## vanadium chromium gallium nitride V$_3$CrGa$_2$N$_2$ [P3m1]
r2SCAN results
net magnetic moment μ: 0.0 μB/atom